Calculated properties

Crystal & Case & Functional & Remark & ⁷¹Ga quadrupolar coupling constant C_Q [MHz] \\
\hline
amorphous InGaZnO4 (cooled at 3 K/ps) & Ga atom (bonded to 4 O; 3.86 Å from the defect) at an O vacancy holding one H (charge -1; as H on metal; the missing O was bonded to 1 In, 1 Ga and 2 Zn; nearest metals Ga at 1.2 Å, Ga at 1.7 Å, Ga at 2.8 Å, Zn at 3.0 Å and In at 3.3 Å) & LAK on r2SCAN geometries & such values missed their lab check; a learned potential made the glass; it may ionize in a larger cell; metals trap two of the electrons, and in HSE06 such forms are almost never as stable as charge +1; the sign means little, as η is near 1 & -10.8 \\